## berndtite (stannic sulfide) [P3̄m1, #164], atomically thin sheet, 2 layers
GLLB-SC results
remark: doubtful: differences from other cells or methods may come from unequal k-meshes, smearings or other settings
effective mass of electrons: 0.43 m_0